Relaxed structures from a DFT study of interstitial He at the 1/2⟨111⟩ edge dislocation in Nb (Im-3m)

They can include metastable forms and reference structures, such as a clean host or a free molecule. Learned potentials proposed many of the starting structures, and made any amorphous part.

The defect in the dipole's cell (HeNb414), relaxed in PBEsol with the first 236 atoms held:
415
Lattice="32.6508 0 0 0.5205 27.8185 -2.6723 0 0 8.0168" pbc="T T T"
Nb 3.41 17.716 -1.375
Nb 6.192 17.789 -1.361
Nb 11.879 22.409 -1.353
Nb 11.954 26.943 -1.353
Nb 9.033 27.004 -1.351
Nb 8.995 17.804 -1.336
Nb 11.789 17.762 -1.32
Nb 3.279 22.367 -1.34
Nb 6.155 22.422 -1.344
Nb 9.017 22.437 -1.348
Nb 3.171 26.859 -1.346
Nb 6.121 26.969 -1.348
Nb 3.302 5.685 -0.053
Nb 6.39 5.885 -0.086
Nb 0.581 1.146 -0.026
Nb 3.584 1.307 -0.032
Nb 12.477 1.31 0.004
Nb 6.557 1.438 -0.029
Nb 9.505 1.443 -0.002
Nb 21.5 5.403 -0.008
Nb 24.36 5.384 -0.013
Nb 27.224 5.407 -0.016
Nb 18.624 5.462 0.002
Nb 30.104 5.469 -0.021
Nb 0.351 5.561 -0.037
Nb 15.724 5.557 0.021
Nb 12.765 5.692 0.037
Nb 21.573 10.046 -0.038
Nb 24.371 10.016 -0.019
Nb 27.172 10.042 0.006
Nb 18.805 10.137 -0.041
Nb 29.946 10.129 0.016
Nb 16.091 10.279 -0.03
Nb 32.67 10.267 0.012
Nb 2.693 10.448 0
Nb 13.425 10.468 -0.014
Nb 5.356 10.669 -0.003
Nb 10.761 10.688 -0.009
Nb 8.059 10.792 -0.005
Nb 2.559 15.285 -0.034
Nb 13.566 15.306 0.016
Nb 5.293 15.411 -0.029
Nb 10.831 15.423 0.014
Nb 8.061 15.461 -0.008
Nb 5.227 20.105 -0.019
Nb 8.063 20.132 -0.009
Nb 10.899 20.116 -0.001
Nb 5.172 24.683 -0.001
Nb 8.065 24.728 -0.011
Nb 10.952 24.707 -0.021
Nb 9.659 5.895 0.06
Nb 4.67 8.166 1.25
Nb 7.227 8.385 1.241
Nb 17.57 3.249 1.349
Nb 32.135 3.3 1.299
Nb 2.482 3.455 1.286
Nb 5.515 3.633 1.29
Nb 8.533 3.694 1.328
Nb 20.587 7.726 1.312
Nb 23.418 7.691 1.316
Nb 26.255 7.699 1.328
Nb 29.085 7.746 1.334
Nb 17.778 7.8 1.318
Nb 31.895 7.833 1.331
Nb 15.009 7.916 1.344
Nb 2.006 7.959 1.305
Nb 31.684 12.628 1.341
Nb 1.711 12.812 1.332
Nb 15.299 12.77 1.318
Nb 4.395 12.996 1.317
Nb 12.624 12.958 1.338
Nb 7.131 13.103 1.322
Nb 9.905 13.091 1.343
Nb 4.333 17.747 1.3
Nb 7.125 17.8 1.319
Nb 9.928 17.796 1.343
Nb 4.239 22.39 1.33
Nb 7.11 22.431 1.327
Nb 9.97 22.432 1.323
Nb 12.837 22.391 1.317
Nb 4.16 26.903 1.324
Nb 12.938 26.906 1.319
Nb 7.095 26.991 1.324
Nb 10.002 26.994 1.32
Nb 14.587 3.4 1.363
Nb 11.556 3.588 1.361
Nb 12.324 8.103 1.392
Nb 9.76 8.363 1.449
Nb 12.713 17.734 1.354
Nb 1.583 1.199 2.643
Nb 4.579 1.356 2.639
Nb 7.54 1.46 2.65
Nb 31.067 5.497 2.647
Nb 1.327 5.598 2.631
Nb 4.307 5.744 2.611
Nb 7.445 5.911 2.619
Nb 22.504 10.029 2.639
Nb 19.723 10.1 2.63
Nb 16.988 10.227 2.637
Nb 3.465 15.334 2.638
Nb 6.213 15.436 2.649
Nb 3.344 20.066 2.65
Nb 11.918 24.685 2.648
Nb 13.477 1.254 2.675
Nb 10.491 1.409 2.674
Nb 19.585 5.438 2.669
Nb 22.454 5.392 2.662
Nb 25.314 5.388 2.658
Nb 28.182 5.424 2.655
Nb 16.697 5.521 2.687
Nb 13.761 5.641 2.702
Nb 10.708 5.841 2.738
Nb 25.306 10.019 2.662
Nb 28.101 10.064 2.683
Nb 30.86 10.171 2.688
Nb 0.913 10.322 2.68
Nb 14.311 10.4 2.653
Nb 3.578 10.52 2.668
Nb 11.655 10.622 2.663
Nb 6.257 10.727 2.669
Nb 8.96 10.781 2.669
Nb 14.467 15.253 2.684
Nb 11.748 15.392 2.689
Nb 8.987 15.458 2.673
Nb 6.172 20.118 2.656
Nb 9.008 20.131 2.667
Nb 11.842 20.102 2.672
Nb 3.228 24.626 2.676
Nb 6.139 24.705 2.668
Nb 9.026 24.729 2.659
Nb 5.519 8.267 3.889
Nb 30.165 3.218 3.98
Nb 0.478 3.348 3.967
Nb 15.587 3.345 4.031
Nb 3.492 3.516 3.958
Nb 12.568 3.525 4.036
Nb 6.523 3.672 3.973
Nb 9.539 3.677 4.014
Nb 21.529 7.71 3.985
Nb 24.364 7.689 3.992
Nb 27.2 7.711 4.003
Nb 18.711 7.77 3.987
Nb 30.025 7.771 4.008
Nb 0.172 7.871 3.996
Nb 15.926 7.873 4.006
Nb 2.905 8.016 3.965
Nb 13.208 8.029 4.043
Nb 8.07 8.384 3.988
Nb 16.19 12.708 3.986
Nb 32.579 12.689 4.011
Nb 2.602 12.876 4
Nb 13.518 12.897 4.004
Nb 5.299 13.046 3.986
Nb 8.057 13.111 4.001
Nb 10.819 13.059 4.019
Nb 2.492 17.678 3.969
Nb 13.632 17.699 4.026
Nb 5.261 17.772 3.977
Nb 8.06 17.805 4
Nb 10.86 17.782 4.021
Nb 5.198 22.408 4.001
Nb 8.063 22.436 3.999
Nb 10.923 22.423 3.994
Nb 2.176 26.812 4.002
Nb 5.144 26.94 3.997
Nb 13.928 26.86 3.991
Nb 8.065 27.003 3.995
Nb 10.976 26.972 3.992
Nb 10.613 8.295 4.126
Nb 14.479 1.197 5.348
Nb 2.585 1.254 5.315
Nb 5.571 1.402 5.312
Nb 11.483 1.362 5.349
Nb 8.523 1.462 5.334
Nb 20.543 5.418 5.339
Nb 23.407 5.386 5.333
Nb 26.268 5.395 5.329
Nb 29.142 5.445 5.326
Nb 32.032 5.528 5.313
Nb 2.31 5.639 5.299
Nb 5.342 5.82 5.266
Nb 23.437 10.02 5.318
Nb 26.24 10.027 5.343
Nb 20.645 10.069 5.304
Nb 17.893 10.18 5.306
Nb 15.199 10.337 5.321
Nb 1.804 10.383 5.349
Nb 12.541 10.544 5.335
Nb 4.464 10.599 5.34
Nb 9.86 10.743 5.339
Nb 7.158 10.771 5.339
Nb 1.658 15.23 5.313
Nb 4.376 15.377 5.312
Nb 7.136 15.454 5.328
Nb 4.285 20.088 5.324
Nb 7.117 20.128 5.332
Nb 9.954 20.126 5.343
Nb 12.782 20.083 5.344
Nb 4.203 24.656 5.346
Nb 7.102 24.72 5.337
Nb 9.988 24.722 5.328
Nb 12.888 24.658 5.317
Nb 17.661 5.49 5.352
Nb 14.746 5.596 5.37
Nb 11.752 5.76 5.393
Nb 8.58 5.912 5.356
Nb 29.026 10.093 5.359
Nb 31.768 10.217 5.36
Nb 9.91 15.445 5.353
Nb 12.66 15.353 5.362
Nb 31.147 3.257 6.648
Nb 1.477 3.4 6.634
Nb 4.504 3.579 6.631
Nb 3.794 8.084 6.621
Nb 6.368 8.347 6.551
Nb 16.581 3.294 6.699
Nb 13.58 3.459 6.709
Nb 10.547 3.64 6.699
Nb 7.53 3.692 6.659
Nb 19.647 7.746 6.658
Nb 22.473 7.699 6.658
Nb 25.31 7.691 6.669
Nb 28.143 7.726 6.677
Nb 16.848 7.834 6.669
Nb 30.961 7.8 6.679
Nb 1.093 7.912 6.66
Nb 14.101 7.968 6.701
Nb 8.903 8.386 6.742
Nb 17.082 12.647 6.652
Nb 0.82 12.751 6.68
Nb 14.409 12.833 6.669
Nb 3.497 12.938 6.667
Nb 11.725 13.014 6.689
Nb 6.211 13.083 6.66
Nb 8.982 13.107 6.681
Nb 11.458 8.194 6.768
Nb 25.292 17.015 -1.353
Nb 27.984 17.193 -1.364
Nb 30.64 17.415 -1.37
Nb 0.674 17.586 -1.379
Nb 20.606 22.086 -1.375
Nb 17.652 22.239 -1.365
Nb 14.755 22.341 -1.36
Nb 23.896 26.383 -1.362
Nb 20.922 26.485 -1.364
Nb 17.919 26.651 -1.361
Nb 14.918 26.813 -1.356
Nb 22.579 17.073 -1.334
Nb 19.9 17.3 -1.335
Nb 17.245 17.501 -1.324
Nb 14.545 17.656 -1.319
Nb 27.075 21.983 -1.305
Nb 30.118 22.166 -1.319
Nb 33.045 22.28 -1.335
Nb 26.843 26.419 -1.33
Nb 29.827 26.551 -1.33
Nb 32.831 26.711 -1.339
Nb 23.708 21.919 -1.244
Nb 21.846 19.564 -0.087
Nb 24.355 0.831 -0.012
Nb 21.437 0.862 -0.01
Nb 27.277 0.878 -0.011
Nb 18.481 0.981 -0.006
Nb 30.236 0.994 -0.016
Nb 15.48 1.143 0.002
Nb 24.381 14.696 -0.013
Nb 21.622 14.774 -0.03
Nb 27.143 14.757 -0.001
Nb 18.926 14.946 -0.011
Nb 29.844 14.922 -0.016
Nb 16.255 15.133 0.003
Nb 32.518 15.11 -0.027
Nb 24.39 19.403 -0.02
Nb 19.228 19.808 -0.028
Nb 29.545 19.777 0
Nb 32.271 19.932 -0.022
Nb 2.409 20.038 -0.026
Nb 16.501 19.957 -0.007
Nb 13.716 20.058 0
Nb 25.882 24.142 -0.004
Nb 22.856 24.162 -0.015
Nb 19.812 24.335 -0.049
Nb 28.927 24.285 0.012
Nb 16.807 24.504 -0.041
Nb 31.944 24.459 0.013
Nb 2.254 24.592 0.005
Nb 13.858 24.628 -0.031
Nb 26.934 19.532 0.078
Nb 20.5 3.147 1.339
Nb 23.395 3.097 1.326
Nb 26.283 3.114 1.32
Nb 29.189 3.185 1.311
Nb 20.689 12.441 1.295
Nb 23.448 12.362 1.31
Nb 26.226 12.373 1.335
Nb 28.977 12.469 1.346
Nb 17.976 12.588 1.303
Nb 23.481 17.043 1.337
Nb 26.187 17.069 1.311
Nb 20.79 17.228 1.337
Nb 28.871 17.274 1.306
Nb 18.135 17.443 1.344
Nb 31.535 17.476 1.298
Nb 1.581 17.633 1.294
Nb 24.882 21.914 1.349
Nb 21.62 22.017 1.254
Nb 28.123 22.047 1.339
Nb 18.617 22.2 1.289
Nb 31.111 22.208 1.333
Nb 1.359 22.313 1.334
Nb 15.714 22.312 1.307
Nb 21.92 26.435 1.305
Nb 24.878 26.367 1.322
Nb 27.841 26.453 1.342
Nb 18.923 26.595 1.309
Nb 30.832 26.607 1.339
Nb 1.181 26.765 1.332
Nb 15.919 26.761 1.315
Nb 15.452 17.61 1.352
Nb 22.53 14.729 2.642
Nb 0.761 15.17 2.642
Nb 22.713 19.48 2.575
Nb 20.129 19.751 2.633
Nb 0.543 19.971 2.648
Nb 20.819 24.268 2.62
Nb 17.8 24.456 2.626
Nb 14.836 24.589 2.64
Nb 22.415 0.837 2.661
Nb 25.328 0.829 2.664
Nb 19.474 0.937 2.666
Nb 28.256 0.908 2.659
Nb 31.233 1.043 2.653
Nb 16.482 1.09 2.672
Nb 25.303 14.704 2.664
Nb 28.05 14.806 2.667
Nb 19.82 14.884 2.654
Nb 30.736 14.984 2.651
Nb 17.146 15.072 2.67
Nb 25.25 19.417 2.722
Nb 27.806 19.612 2.716
Nb 30.449 19.839 2.663
Nb 17.421 19.915 2.659
Nb 14.65 20.032 2.674
Nb 23.869 24.149 2.662
Nb 26.917 24.186 2.667
Nb 29.942 24.354 2.682
Nb 32.93 24.51 2.682
Nb 22.472 21.945 3.881
Nb 26.267 21.952 3.94
Nb 21.468 3.124 4.008
Nb 24.356 3.095 3.995
Nb 27.248 3.131 3.988
Nb 18.552 3.209 4.017
Nb 21.603 12.403 3.97
Nb 24.373 12.353 3.992
Nb 27.147 12.396 4.012
Nb 18.875 12.532 3.971
Nb 29.885 12.517 4.018
Nb 24.387 16.998 3.997
Nb 21.674 17.141 4.006
Nb 27.094 17.123 3.979
Nb 29.76 17.343 3.978
Nb 19.015 17.372 4.011
Nb 32.427 17.532 3.969
Nb 16.352 17.558 4.022
Nb 19.586 22.147 3.953
Nb 29.164 22.114 4.017
Nb 32.07 22.248 4.011
Nb 2.317 22.342 4.005
Nb 16.685 22.278 3.977
Nb 13.795 22.368 3.988
Nb 22.912 26.39 3.98
Nb 25.857 26.393 4.013
Nb 19.925 26.538 3.984
Nb 28.83 26.503 4.016
Nb 16.918 26.707 3.985
Nb 31.831 26.662 4.009
He 24.247 21.733 4.804
Nb 23.387 0.823 5.331
Nb 26.298 0.845 5.336
Nb 20.459 0.893 5.339
Nb 29.242 0.947 5.331
Nb 17.482 1.034 5.343
Nb 32.232 1.096 5.322
Nb 23.452 14.7 5.323
Nb 26.23 14.714 5.342
Nb 20.713 14.819 5.321
Nb 28.951 14.859 5.335
Nb 18.034 15.007 5.339
Nb 31.625 15.048 5.321
Nb 23.533 19.324 5.275
Nb 20.993 19.653 5.284
Nb 18.334 19.864 5.325
Nb 31.348 19.889 5.333
Nb 1.473 20.009 5.318
Nb 15.579 19.997 5.343
Nb 21.848 24.2 5.303
Nb 18.81 24.395 5.3
Nb 15.822 24.548 5.31
Nb 15.362 15.195 5.352
Nb 26.091 19.437 5.421
Nb 28.654 19.713 5.363
Nb 24.9 24.194 5.353
Nb 27.914 24.234 5.368
Nb 30.938 24.413 5.365
Nb 1.27 24.55 5.351
Nb 22.526 12.378 6.648
Nb 19.78 12.483 6.641
Nb 22.432 3.107 6.673
Nb 25.319 3.101 6.666
Nb 19.529 3.175 6.685
Nb 28.216 3.156 6.657
Nb 25.302 12.355 6.673
Nb 28.065 12.429 6.689
Nb 30.787 12.569 6.689

The defect in the perfect supercell (HeNb216), relaxed in PBEsol with the first 28 atoms held:
217
Lattice="22.6749 0 0 11.3375 20.8283 4.0084 0 0 8.0168" pbc="T T T"
Nb 17.006 0 0
Nb 17.951 0 2.672
Nb 15.117 13.886 2.672
Nb 17.951 13.886 2.672
Nb 17.006 2.314 4.008
Nb 17.006 11.571 4.008
Nb 14.172 16.2 4.008
Nb 22.675 16.2 4.008
Nb 16.061 0 5.345
Nb 18.896 0 5.345
Nb 16.061 13.886 5.345
Nb 18.896 13.886 5.345
Nb 27.399 18.514 5.345
Nb 30.233 18.514 5.345
Nb 17.951 2.314 6.681
Nb 17.951 11.571 6.681
Nb 12.282 16.2 6.681
Nb 20.785 16.2 6.681
Nb 17.006 13.886 8.017
Nb 19.841 13.886 8.017
Nb 25.509 18.514 8.017
Nb 28.344 18.514 8.017
Nb 31.178 18.514 8.017
Nb 13.227 16.2 9.353
Nb 21.73 16.2 9.353
Nb 26.454 18.514 10.689
Nb 29.288 18.514 10.689
Nb 32.123 18.514 10.689
Nb 19.838 -0.002 0
Nb 1.883 2.309 1.338
Nb 4.717 2.274 1.342
Nb 7.568 2.296 1.345
Nb 10.406 2.3 1.341
Nb 13.233 2.307 1.337
Nb 16.063 2.312 1.337
Nb 18.895 2.314 1.337
Nb 21.727 2.311 1.341
Nb 10.432 6.943 1.339
Nb 18.893 6.94 1.337
Nb 21.728 6.942 1.344
Nb 4.597 7.003 1.418
Nb 7.692 6.983 1.409
Nb 24.528 6.955 1.356
Nb 20.782 -0.002 2.672
Nb 3.768 4.623 2.691
Nb 6.625 4.603 2.696
Nb 9.463 4.612 2.669
Nb 12.29 4.617 2.672
Nb 15.119 4.626 2.669
Nb 17.95 4.627 2.672
Nb 20.784 4.625 2.675
Nb 23.613 4.625 2.683
Nb 6.62 9.276 2.658
Nb 9.479 9.268 2.668
Nb 12.299 9.267 2.671
Nb 15.119 9.257 2.67
Nb 17.947 9.256 2.673
Nb 20.777 9.262 2.676
Nb 23.595 9.271 2.68
Nb 26.419 9.288 2.686
Nb 9.449 13.89 2.674
Nb 12.284 13.89 2.675
Nb 2.827 2.313 4.005
Nb 5.667 2.305 4.016
Nb 8.508 2.309 4.017
Nb 11.345 2.309 4.013
Nb 14.176 2.312 4.01
Nb 19.838 2.313 4.008
Nb 22.669 2.313 4.009
Nb 11.363 6.943 4.005
Nb 14.178 6.941 4.008
Nb 17.008 6.941 4.008
Nb 19.837 6.941 4.012
Nb 22.658 6.944 4.023
Nb 5.659 6.958 3.983
Nb 8.539 6.952 4.004
Nb 25.475 6.954 4.029
Nb 8.508 11.576 4.013
Nb 11.345 11.579 4.01
Nb 14.177 11.576 4.008
Nb 19.834 11.575 4.009
Nb 22.665 11.58 4.006
Nb 25.505 11.579 4
Nb 28.344 11.579 4
Nb 11.337 16.201 4.01
Nb 17.007 16.197 4.01
Nb 19.841 16.198 4.01
Nb 25.51 16.202 4.006
Nb 28.345 16.204 4.006
Nb 31.178 16.201 4.008
Nb 17.006 20.806 4.011
Nb 19.847 20.817 4.019
Nb 22.681 20.822 4.013
Nb 25.512 20.825 4.01
Nb 34.006 20.824 4.009
Nb 4.714 4.62 5.346
Nb 7.563 4.619 5.34
Nb 10.4 4.621 5.34
Nb 13.235 4.624 5.344
Nb 16.066 4.627 5.344
Nb 18.894 4.627 5.346
Nb 7.567 9.286 5.312
Nb 10.411 9.266 5.34
Nb 13.239 9.263 5.344
Nb 16.065 9.257 5.345
Nb 18.891 9.257 5.348
Nb 24.541 9.268 5.35
Nb 27.384 9.275 5.34
Nb 10.393 13.89 5.347
Nb 13.229 13.889 5.346
Nb 21.727 13.89 5.342
Nb 24.562 13.893 5.338
Nb 27.397 13.894 5.338
Nb 30.232 13.888 5.344
Nb 10.392 18.513 5.345
Nb 13.225 18.512 5.344
Nb 16.062 18.508 5.345
Nb 18.897 18.507 5.349
Nb 21.731 18.511 5.348
Nb 24.566 18.512 5.346
Nb 21.725 4.624 5.35
Nb 24.557 4.622 5.357
Nb 21.717 9.263 5.35
Nb 6.639 7.006 6.529
Nb 3.769 2.288 6.68
Nb 6.613 2.275 6.679
Nb 9.459 2.304 6.684
Nb 12.289 2.31 6.68
Nb 15.119 2.313 6.681
Nb 20.784 2.312 6.683
Nb 23.61 2.308 6.683
Nb 9.458 6.944 6.662
Nb 12.285 6.942 6.668
Nb 15.119 6.941 6.68
Nb 17.951 6.94 6.682
Nb 20.781 6.941 6.687
Nb 23.607 6.945 6.685
Nb 26.418 6.957 6.674
Nb 6.611 11.584 6.678
Nb 9.452 11.575 6.686
Nb 12.289 11.576 6.679
Nb 15.121 11.574 6.68
Nb 20.779 11.575 6.682
Nb 23.611 11.581 6.676
Nb 26.448 11.589 6.672
Nb 9.447 16.201 6.68
Nb 15.117 16.2 6.68
Nb 17.951 16.198 6.683
Nb 23.62 16.201 6.679
Nb 26.455 16.203 6.678
Nb 29.29 16.201 6.68
Nb 12.278 20.826 6.68
Nb 15.116 20.825 6.677
Nb 17.958 20.82 6.689
Nb 20.79 20.819 6.689
Nb 23.623 20.821 6.685
Nb 26.457 20.826 6.682
Nb 5.633 4.468 7.999
Nb 2.826 4.619 8.022
Nb 8.53 4.602 8.011
Nb 11.346 4.617 8.009
Nb 14.175 4.625 8.014
Nb 17.008 4.627 8.017
Nb 19.84 4.627 8.019
Nb 22.676 4.62 8.023
Nb 5.658 9.297 8.007
Nb 8.516 9.268 8.009
Nb 11.349 9.263 8.009
Nb 14.177 9.258 8.012
Nb 17.006 9.255 8.017
Nb 19.835 9.257 8.021
Nb 22.663 9.267 8.019
Nb 25.492 9.275 8.015
Nb 8.504 13.888 8.018
Nb 11.338 13.887 8.019
Nb 14.173 13.888 8.017
Nb 22.674 13.889 8.013
Nb 25.509 13.894 8.009
Nb 28.346 13.893 8.013
Nb 11.335 18.513 8.017
Nb 14.17 18.511 8.016
Nb 17.006 18.511 8.02
Nb 19.843 18.51 8.02
Nb 22.677 18.511 8.02
He 6.135 6.361 8.342
Nb 13.23 6.94 9.348
Nb 7.562 11.573 9.35
Nb 24.556 11.583 9.345
Nb 27.398 11.588 9.342
Nb 16.064 6.94 9.351
Nb 10.402 11.58 9.351
Nb 13.233 11.577 9.35
Nb 16.062 11.572 9.352
Nb 18.892 11.573 9.354
Nb 21.721 11.578 9.353
Nb 10.392 16.2 9.354
Nb 16.061 16.198 9.353
Nb 18.896 16.198 9.355
Nb 24.565 16.202 9.352
Nb 27.399 16.203 9.351
Nb 30.234 16.2 9.353
Nb 13.221 20.823 9.35
Nb 16.054 20.818 9.351
Nb 18.896 20.824 9.362
Nb 21.735 20.823 9.359
Nb 24.568 20.825 9.356
Nb 33.064 20.825 9.352
Nb 20.783 13.889 10.688
Nb 23.619 13.892 10.684
Nb 26.455 13.891 10.681
Nb 29.291 13.89 10.686
Nb 12.28 18.511 10.688
Nb 15.114 18.506 10.687
Nb 17.951 18.507 10.694
Nb 20.787 18.511 10.693
Nb 23.621 18.512 10.691
Nb 14.163 20.814 12.021
